Within r2SCAN+SOC, a Pb dopant on a Cu site (Pb_Cu) in rhombohedral perovskite LaCuO3 (1-in-8 replacement) (remark: doubtful) is found to have a substitutional energy of 0.62 eV.

Within PET-OMat-S (machine-learned potential), Ru2Si (space group Pnma) is found to have an average volume per atom of 13.2 A^3/atom.

A (11-20) slab of InAl3N4 (space group No. 160) (film thickness 6.4 Å) was studied in HSE06, where its computed band-gap energy equals 2.51 eV.

A neutral Mo vacancy (V_Mo) (next to 1 S, 2 Se and 3 Te) in a sheet of Mo2SSeTe2 (36-atom supercell, referenced to the pure elements) was studied in r²SCAN, where its formation energy equals 4.83 eV.

Within rev-vdW-DF2, a Ge dopant on an In site (Ge_In) in LiCuIn2Se4 (space group No. 121) (1-in-8 replacement) (remark: doubtful: it includes the strain energy of another functional's geometry) is found to have a substitutional energy of 1.11 eV.

Ni6TiSi3Ge (space group Amm2) was studied in LAK (remark: doubtful: it includes the strain energy of another functional's geometry), where its enthalpy of mixing ΔH_mix from the P-6m2 end members Ni6TiGe4 and Ni6TiSi4 equals -5.028 meV atom⁻¹.

Ga2SiO5 (space group No. 63) was studied in r²SCAN, where its E_f equals -2.31 eV atom⁻¹.

A (010) slab of YRh2Bi2 (space group No. 59) (film thickness 9.5 Å) was studied in r²SCAN, where its ⟨d_NN⟩ equals 2.763 Å, its distance between the top and bottom atomic planes of the slab equals 7.434 Å and its shortest interatomic distance d_min equals 2.708 Å.

Within PBEsol, an Al dopant on a Fe site (Al_Fe) (next to 3 Fe and 5 Si) in Fe2Si (space group No. 164) (1-in-24 replacement) is found to have a substitutional energy of 1.22 eV.

A Hf dopant on an Y site (Hf_Y) (next to 12 Si) in Y2PtSi3 (space group No. 191) (1-in-8 replacement) was studied in LDA (remark: doubtful: it includes the strain energy of another functional's geometry), where its substitutional energy equals 1.34 eV.

Within r2SCAN+D3(BJ), a neutral Al antisite on the Au site (Al_Au) (12-fold site) in Au4Ag3Al (space group No. 123) (32-atom supercell, referenced to the pure elements) (remark: doubtful: it includes the strain energy of another functional's geometry) is found to have a formation energy of -0.05 eV.

Within PET-OMat-S (machine-learned potential), a neutral Al antisite on the Ge site (Al_Ge) in Cu2Sb-type MnAlGe (24-atom supercell, referenced to the pure elements) is found to have a formation energy of 0.12 eV.